{"formula": "Mg₂Sc₂Ni", "sg": "I4/mmm", "xc": "HSE06", "computed band-gap energy [eV]": 0.00}